DFT results

At the r2SCAN ΔSCF on r2SCAN+rVV10 geometries level, a C atom (bonded to H, O and 2 C) of intact adsorbed iPrOH on clean monoclinic HfO₂(001) surface (coverage 0.95 per nm²) (remark: its lab check passed, but had no case like this; the surface is metastable, as it has a lower form; at best metastable, as a reacted form is lower; a bond of the surface opens) shows a core-level C 1s binding energy (from the vacuum level of the adsorbate-free surface, calibrated to one measured line) of 292.69 eV.
At the RPBE ΔSCF on r2SCAN+rVV10 geometries level, a C atom (in C4CrO4; bonded to O and Cr, and to Rh of the surface; C-O 1.21 Å, C-Cr 1.90 Å, C-surface Rh 2.10 Å) of reacted Cr(CO)6 (split into C4CrO4 (on Rh) and 2 × CO (on Rh)) on bare Rh(111) (coverage 1.01 per nm²) (remark: its lab check passed, but had no case like this; other products may be lower) shows a core-level C 1s binding energy (from the Fermi level, calibrated to one measured line) of 285.14 eV.
According to RPBE ΔSCF on r2SCAN+rVV10 geometries, a C atom (bonded to 2 H and O, and to Ti of the surface) of intact adsorbed HCHO on clean TiN(100) surface (coverage 0.86 per nm²) (remark: its lab check passed, but had no case like this) has a core-level C 1s binding energy (from the Fermi level, calibrated to one measured line) of 284.36 eV.
At the HSE06 ΔSCF on r2SCAN+rVV10 geometries level, a C atom (in C4H10AlO; bonded to 3 H and C; one of 2 alike) of reacted AlMe2(OiPr) (split into C4H10AlO (on Al and N) and CH3 (on Al)) on clean AlN(10-10) surface (coverage 0.59 per nm²) (remark: its lab check passed, but had no case like this; other products may be lower) shows a core-level C 1s binding energy (from the vacuum level of the adsorbate-free surface, calibrated to one measured line) of 289.76 eV.
At the HSE06 ΔSCF on r2SCAN+rVV10 geometries level, a C atom (bonded to 3 H and N; C-N 1.45 Å) of intact adsorbed Zr(NMe2)4 on hydroxylated (-111) surface of monoclinic ZrO₂ with 4.5 bridging OH groups per nm² (coverage 0.75 per nm²) (remark: its lab check passed, but had no case like this; a bond of the surface opens) shows a core-level C 1s binding energy (from the vacuum level of the adsorbate-free surface, calibrated to one measured line) of 290.56 eV.
At the PBEsol ΔSCF on r2SCAN+rVV10 geometries level, a C atom (in C8H19N2Ta; bonded to 2 H, N and C; one of 2 alike) of the adsorbed product of the step O-H* + O-Ta(NtBu)(NEt2)2* → (O)2Ta(NtBu)(NEt2)* + HNEt2 (earlier: Ta(NtBu)(NEt2)3 binds at O-H and loses NEt2 as HNEt2) on amorphous InGaZnO₄ with 6.9 OH groups/nm² (coverage 0.86 per nm²) (remark: its lab check passed, but had no case like this; one small patch, and a learned potential made the glass; the surface is metastable, as it has a lower form; the product may have lower forms) shows a core-level C 1s binding energy (from the vacuum level of the adsorbate-free surface, calibrated to one measured line) of 289.83 eV.
At the HSE06 ΔSCF on r2SCAN+rVV10 geometries level, a C atom (bonded to H and 2 C) of intact adsorbed hexafluoroacetylacetone (enol) on amorphous Si₂N₂O terminated with 1.7 NH₂, 3.4 OH and 3.4 NH per nm² (coverage 0.85 per nm²) (remark: its lab check passed, but had no case like this; one small patch, and a learned potential made the glass; the surface is metastable, as it has a lower form; at best metastable, as a reacted form is lower) shows a core-level C 1s binding energy (from the vacuum level of the adsorbate-free surface, calibrated to one measured line) of 289.75 eV.
According to RPBE ΔSCF on r2SCAN+rVV10 geometries, a C atom (bonded to H, 2 C and Ru, and to Cu of the surface) of intact adsorbed Ru(EtCp)2 on bare (100)-oriented copper surface (coverage 0.99 per nm²) (remark: its lab check passed, but had no case like this; partly dissociated, with a bond stretched by over 18%) has a core-level C 1s binding energy (from the Fermi level, calibrated to one measured line) of 284.39 eV.
At the r2SCAN ΔSCF on r2SCAN+rVV10 geometries level, a C atom (bonded to 3 H and C; one of 2 alike) of intact adsorbed AlMe2(OiPr) on clean GaAs(110) surface (coverage 0.74 per nm²) (remark: its lab check passed, but had no case like this) shows a core-level C 1s binding energy (from the vacuum level of the adsorbate-free surface, calibrated to one measured line) of 289.59 eV.
At the r2SCAN ΔSCF on r2SCAN+rVV10 geometries level, a C atom (in C3H7O; bonded to 3 H and C; one of 2 alike) of reacted acetone (turned into C3H7O (with H from the slab, on Si)) on Si(111), with one H on each top Si atom (coverage 0.87 per nm²) (remark: other products may be lower) shows a core-level C 1s binding energy (from the vacuum level of the adsorbate-free surface, calibrated to one measured line) of 289.47 eV.
At the PBEsol ΔSCF on r2SCAN+rVV10 geometries level, a C atom (bonded to O and Cr, and to 3 Ru of the surface; one of 3 alike) of intact adsorbed Cr(CO)6 on Ru(0001) with a quarter monolayer of atomic oxygen adsorbed at hcp hollows in a (2×2) arrangement (coverage 0.99 per nm²) (remark: its lab check passed, but had no case like this; at best metastable, as a reacted form is lower) shows a core-level C 1s binding energy (from the Fermi level, calibrated to one measured line) of 285.59 eV.
At the PBEsol ΔSCF on r2SCAN+rVV10 geometries level, a C atom (in C4H12NSi; bonded to 3 H and Si, and to Ta of the surface) of reacted SiMe3(NMe2) (split into C4H12NSi (on Ta), CH2 (on Ta) and H (on Ta)) on bare θ-TaN(0001), ending in Ta (coverage 1.12 per nm²) (remark: its lab check passed, but had no case like this; the surface is metastable, as it has a lower form; other products may be lower) shows a core-level C 1s binding energy (from the Fermi level, calibrated to one measured line) of 283.95 eV.
According to PBEsol ΔSCF on r2SCAN+rVV10 geometries, a C atom (in CH3O3S; bonded to 3 H and S) of reacted MeSO3H (split into CH3O3S (on Cu) and H (on O)) on clean Cu₂O(111) surface (coverage 0.81 per nm²) (remark: its lab check passed, but had no case like this; another termination may be more stable; the surface is metastable, as it has a lower form; includes a rearrangement of the slab; other products may be lower; less sure, as electrons probably drifted into a level that the hole pulls down) has a core-level C 1s binding energy (from the vacuum level of the adsorbate-free surface, calibrated to one measured line) of 290.88 eV.
At the PBEsol ΔSCF on r2SCAN+rVV10 geometries level, a C atom (in C7H9MgO3; bonded to H and 2 C; C-C 1.37 to 1.50 Å) of the adsorbed product of the step O-Mg(EtCp)* + O3 → O-Mg(EtCpO3)* (earlier: Mg(EtCp)2 binds at O-H and loses EtCp as EtCpH) on (101) face of alpha-cristobalite SiO₂ carrying 4.9 hydroxyls per square nanometre as single silanols (coverage 0.61 per nm²) (remark: its lab check passed, but had no case like this; the product may have lower forms) shows a core-level C 1s binding energy (from the vacuum level of the adsorbate-free surface, calibrated to one measured line) of 289.10 eV.
According to PBEsol ΔSCF on r2SCAN+rVV10 geometries, a C atom (in C8H24N4Ta; bonded to 3 H and N; one of 8 alike) of the adsorbed product of the step Ta(NMe2)5 → Ta(NMe2)4* + NMe2* on bare Ir(111) (coverage 0.98 per nm²) (remark: its lab check passed, but had no case like this; the product may have lower forms) has a core-level C 1s binding energy (from the Fermi level, calibrated to one measured line) of 284.87 eV.
At the r2SCAN ΔSCF on r2SCAN+rVV10 geometries level, a C atom (in C3H7O; bonded to 3 H and C; one of 2 alike) of reacted iPrOH (split into C3H7O (on Ti) and H (on Ti)) on bare (0001)-oriented titanium surface (coverage 0.84 per nm²) (remark: its lab check passed, but had no case like this; other products may be lower) shows a core-level C 1s binding energy (from the Fermi level, calibrated to one measured line) of 285.01 eV.
According to r2SCAN ΔSCF on r2SCAN+rVV10 geometries, a C atom (bonded to H and 2 C, and to 2 Co of the surface) of intact adsorbed MgCp2 on bare (0001)-oriented cobalt surface (coverage 1.19 per nm²) (remark: its lab check passed, but had no case like this; partly dissociated, with a bond stretched by over 18%; at best metastable, as a reacted form is lower) has a core-level C 1s binding energy (from the Fermi level, calibrated to one measured line) of 284.63 eV.
According to PBEsol ΔSCF on r2SCAN+rVV10 geometries, a C atom (bonded to 3 C and Ru; C-C 1.43 to 1.52 Å, C-Ru 2.23 Å) of intact adsorbed (2,4-dimethylpentadienyl)(ethylcyclopentadienyl)ruthenium on clean RuAl(110) surface (coverage 1.00 per nm²) (remark: its lab check passed, but had no case like this; partly dissociated, with a bond stretched by over 18%) has a core-level C 1s binding energy (from the Fermi level, calibrated to one measured line) of 284.46 eV.
At the HSE06 ΔSCF on r2SCAN+rVV10 geometries level, a C atom (in C9H17N2Zr; bonded to 3 H and N; 1.8 Å above the adsorbate-free surface's top heavy atom; one of 3 alike) of the adsorbed product of the step O-H* + ZrCp(NMe2)3 → O-Zr(C5H5)(NMe2)2* + HNMe2 on bixbyite-phase In₂O₃(111) after hydroxylation, with 3.4 OH/nm² in bridging positions (coverage 0.56 per nm²) (remark: its lab check passed, but had no case like this; the product may have lower forms) shows a core-level C 1s binding energy (from the vacuum level of the adsorbate-free surface, calibrated to one measured line) of 289.89 eV.
At the PBEsol ΔSCF on r2SCAN+rVV10 geometries level, a C atom (bonded to 3 H and Si; one of 2 alike) of intact adsorbed SiMe2(NMe2)2 on bare (111)-oriented platinum surface (coverage 0.94 per nm²) (remark: its lab check passed, but had no case like this) shows a core-level C 1s binding energy (from the Fermi level, calibrated to one measured line) of 284.17 eV.
At the HSE06 ΔSCF on r2SCAN+rVV10 geometries level, a C atom (bonded to 3 H and C) of intact adsorbed BuPO3H2 on (001)-oriented anatase TiO₂ after surface hydroxylation (4.7 × 10¹⁴ terminal OH groups/cm²) (coverage 0.78 per nm²) (remark: its lab check passed, but had no case like this; the real surface's full reconstruction is left out) shows a core-level C 1s binding energy (from the vacuum level of the adsorbate-free surface, calibrated to one measured line) of 290.35 eV.
According to r2SCAN ΔSCF on r2SCAN+rVV10 geometries, a C atom (in C2H5; bonded to 2 H and C, and to Si of the surface) of reacted GaEt3 (split into C4H10Ga (on Ge) and C2H5 (on Si)) on buckled-dimer Si₀.₅Ge₀.₅(100)p(2×2) surface without adsorbates (coverage 0.82 per nm²) (remark: its lab check passed, but had no case like this; one random arrangement of the alloy; other products may be lower) has a core-level C 1s binding energy (from the vacuum level of the adsorbate-free surface, calibrated to one measured line) of 288.86 eV.
According to HSE06 ΔSCF on r2SCAN+rVV10 geometries, a C atom (bonded to 3 H and C) of intact adsorbed EtNH2 on amorphous Al₂O₃ with 7.2 OH groups/nm² (coverage 0.90 per nm²) (remark: one small patch, and a learned potential made the glass; the surface is metastable, as it has a lower form) has a core-level C 1s binding energy (from the vacuum level of the adsorbate-free surface, calibrated to one measured line) of 291.09 eV.
At the HSE06 ΔSCF on r2SCAN+rVV10 geometries level, a C atom (bonded to 2 F and C, and to Si of the surface) of intact adsorbed hexafluorobutadiene on clean β-Si₃N₄(0001) surface (coverage 0.67 per nm²) (remark: its lab check passed, but had no case like this; the surface is metastable, as it has a lower form; at best metastable, as a reacted form is lower) shows a core-level C 1s binding energy (from the vacuum level of the adsorbate-free surface, calibrated to one measured line) of 294.41 eV.
At the RPBE ΔSCF on r2SCAN+rVV10 geometries level, a C atom (bonded to H, C and 2 Co, and to Ti of the surface) of intact adsorbed dicobalt hexacarbonyl tert-butylacetylene on bare C54-TiSi2(001) (coverage 0.64 per nm²) (remark: its lab check passed, but had no case like this; the thin slab distorts; the surface is metastable, as it has a lower form; partly dissociated, with a bond stretched by over 18%) shows a core-level C 1s binding energy (from the Fermi level, calibrated to one measured line) of 283.57 eV.
At the r2SCAN ΔSCF on r2SCAN+rVV10 geometries level, a C atom (bonded to 3 H and N; C-N 1.46 Å; one of 4 alike) of intact adsorbed Hf(NMe2)4 on (0001) face of wurtzite-structure ZnO after hydroxylation, carrying 5.6 OH bridges per nm² (coverage 0.92 per nm²) (remark: its lab check passed, but had no case like this; the slab has an unscreened polarization field; the slab's own field lowers the top's lines by roughly 0.2 eV against the substrate's; a bond of the surface opens) shows a core-level C 1s binding energy (from the vacuum level of the adsorbate-free surface, calibrated to one measured line) of 288.53 eV.
At the PBEsol ΔSCF on r2SCAN+rVV10 geometries level, a C atom (in C8H13Pt; bonded to 3 C) of reacted Pt(MeCp)Me3 (split into C8H13Pt (on Ta) and CH3 (on Ta)) on bare (110)-oriented tantalum surface (coverage 0.81 per nm²) (remark: its lab check passed, but had no case like this; other products may be lower) shows a core-level C 1s binding energy (from the Fermi level, calibrated to one measured line) of 284.26 eV.
According to HSE06 ΔSCF on r2SCAN+rVV10 geometries, a C atom (in C4H10AlO; bonded to H, O and 2 C) of the adsorbed product of the step O-H* + AlMe2(OiPr) → O-AlMe(OiPr)* + CH4 on amorphous Ta₂O₅ with 4.7 OH groups/nm² (coverage 0.79 per nm²) (remark: its lab check passed, but had no case like this; one small patch, and a learned potential made the glass; the surface is metastable, as it has a lower form; the product may have lower forms) has a core-level C 1s binding energy (from the vacuum level of the adsorbate-free surface, calibrated to one measured line) of 290.86 eV.
At the r2SCAN ΔSCF on r2SCAN+rVV10 geometries level, a C atom (bonded to 3 H and N; C-N 1.45 Å; one of 6 alike) of intact adsorbed Hf(NMe2)4 on hydroxylated MgO(111), with 13.1 bridging OH per nm² (coverage 1.09 per nm²) (remark: its lab check passed, but had no case like this) shows a core-level C 1s binding energy (from the vacuum level of the adsorbate-free surface, calibrated to one measured line) of 289.06 eV.
At the HSE06 ΔSCF on r2SCAN+rVV10 geometries level, a surface C atom (bonded to 3 Si, and to C of the adsorbate; 0.1 Å above the adsorbate-free surface's top heavy atom) beside intact adsorbed aniline on 4H-SiC slab with a bare (11-20) face (coverage 0.93 per nm²) shows a core-level C 1s binding energy (from the vacuum level of the adsorbate-free surface, calibrated to one measured line) of 289.38 eV and a core-level C 1s binding-energy shift (relative to the substrate's own line) of 1.49 eV.
According to r2SCAN ΔSCF on r2SCAN+rVV10 geometries, a C atom (bonded to H and 2 C, and to N of the surface) of intact adsorbed RuCp2 on clean GaN(10-10) surface (coverage 1.01 per nm²) (remark: its lab check passed, but had no case like this; partly dissociated, with a bond stretched by over 18%) has a core-level C 1s binding energy (from the vacuum level of the adsorbate-free surface, calibrated to one measured line) of 290.58 eV.
According to HSE06 ΔSCF on r2SCAN+rVV10 geometries, a C atom (bonded to 3 H and O) of intact adsorbed SiMe3(OMe) on pristine p(2×2)-reconstructed Ge(100) with buckled dimers (coverage 0.78 per nm²) (remark: its lab check passed, but had no case like this) has a core-level C 1s binding energy (from the vacuum level of the adsorbate-free surface, calibrated to one measured line) of 291.53 eV.